First-principles data

Within r2SCAN, an O atom (bonded to 1 Ga and 3 Zn at 1.92 to 2.04 Å) in amorphous Ga-Zn oxide (Ga:Zn = 1:2) (defect-free, quenched sample 2) (remark: such values missed their lab check; a learned potential made the glass) is found to have a ¹⁷O quadrupolar coupling constant C_Q of 2.08 MHz and an EFG asymmetry parameter η of 0.19.

Within transition-state theory on r2SCAN+rVV10 (no better than guessing on published processes), the initial uptake of MoCl5 after the inhibitor hexafluoroacetylacetone (enol) (100 Pa; a full layer wherever it stays) on bare Mo(110) versus amorphous Si3N4 with 4.3 NH2 and 4.3 NH per nm² (under 10 Pa of precursor) (remark: this method missed its lab check on sticking probabilities; first steps on ideal surfaces, not a film's selectivity; one patch of a glass that a learned potential made; the slab has a lower form; this approach missed its lab check on selectivity; uptake on Mo(110) is rough; uptake on Si3N4 is rough) is found to have a decadic logarithm of the uptake rate ratio r(Mo(110))/r(Si3N4) at 250 °C of 4.1.

Within r2SCAN+rVV10, a free-standing (001) film of 4 cation layers cut from polar orthorhombic (Pca21) Hf0.5Zr0.5O2 (polar axis c, Hf and Zr in alternate planes, bare, faces named by its polarization as cut) (remark: this method missed its lab check; the film left that phase as it relaxed, and what it became depends on the search) is found to have a Δd_1,2/d_bulk (cation layers counted from the positive-polarization face) of 4.6 %, a Δd_2,3/d_bulk (cation layers counted from the positive-polarization face) of 5.2 % and a Δd_3,4/d_bulk (cation layers counted from the positive-polarization face) of 4.6 %.

Within r2SCAN-D4//ωB97X-D3(BJ), gaseous InMe2(SiH3) (name: dimethyl(silyl)indium) (remark: not checked against measurements) is found to have a vertical ionisation energy (VIE) of 8.54 eV, an AIE of 7.72 eV, an electron affinity at the fixed neutral geometry of 0.28 eV, an EA_ad of 0.76 eV and a vertical detachment energy of the anion of 1.41 eV.

perovskite SrTiO3:Nb,N (1 Nb_Ti + 1 N_O per 4 f.u.) (most favorable arrangement found, cell and ions relaxed, space group P4, referred to pseudo-cubic axes a ≤ b ≤ c) was studied in LDA (remark: not checked against measurements; functionals disagree on whether it's polar; omits the quantum motion that keeps real SrTiO3 non-polar; includes local shifts around the defects), where its mean polar displacement Δ_Ti along a equals 0.000 Å, its average polar shift of Ti in the b direction equals 0.000 Å and its average Ti polar off-centering along c equals 0.089 Å.

Within DD-PBE0 on HSE06 geometries, Cu on Zr's site in monoclinic ZrO2 (P21/c) (charge +2, spin 3/2, about C1 symmetry, nucleus: O with 3 Zr at 2.09 to 2.16 Å, 3.93 Å from the atom with the most spin) (remark: a lower, rearranged state exists; the ground state is unsure) is found to have a ¹⁷O A_iso of -2.44 MHz, an anisotropic part b of the ¹⁷O hyperfine interaction (A∥ = a_iso + 2b) of -3.66 MHz and a Voronoi spin population of the atom of 0.065 electrons.

the elementary step chain-C6* → CCCC* + C2* on NiSi2(111) (Si termination) (chain-C6: a chain of bare carbon atoms) was studied in RPBE//rev-vdW-DF2 (remark: not checked against measurements; the surface itself rearranges), where its reaction energy with each species adsorbed separately equals 1.01 eV.

the gas-phase dissociation Nb(NtBu)Br⁺ → NbBr + NtBu⁺ (rearranged) was studied in ωB97M-V//ωB97X-D3(BJ) (remark: not checked against measurements), where its dissociation energy D_0 equals 4.52 eV.

Y in place of Hf paired with a vacancy of O at the 180° domain wall on (010) in polar orthorhombic (Pca21) HfO2 (with the tetragonal pattern kept and the polar layers in register, charge +1, defect at (0, 0, 0) and (0.25, -0.25, -0.25) of the non-polar parent's cell, 3-fold O site, one defect per 53 Å² of wall, wall moving with oxygen staying in its cation tetrahedron) was studied in PBEsol on r2SCAN+rVV10 geometries (remark: not checked against measurements), where its clean-wall barrier for an equal wall area equals 0.234 eV.

an antiparallel bilayer of SnSe2 in AbC CbA stacking (under a vertical pressure of 8 GPa, sites lettered from the bottom, anions in capitals) was studied in r2SCAN+rVV10 (remark: not checked against measurements), where its energy (enthalpy) with respect to AbC AcB stacking equals 578.09 meV per unit cell and its vertical distance between the nearest atomic planes of adjacent layers equals 3.221 Å.

Within optB88-vdW on rev-vdW-DF2 geometries, an ordered monolayer of the phosphonic acid C8H19O3P (R-PO(OH)2 → RPO3* + H2, R = octyl) on pristine (110) facet of W (Γ = 4.72 molecules nm⁻², 1/cell) (remark: not checked against measurements) is found to have a ΔE_rxn per molecule (vs uncoated surface + gas, negative if favourable) of -4.39 eV.

CH3CHCH2 adsorbate on NbSi2(10-12), Si-terminated was studied in rev-vdW-DF2, where its ΔE_ZPE,ads equals 0.03 eV, its total net Bader charge summed over the adsorbate atoms equals -1.21 e, its work function change upon adsorption at one adsorbate per 1.53 nm² equals -0.40 eV and its highest unscaled harmonic adsorbate frequency ω_max equals 2999 1/cm.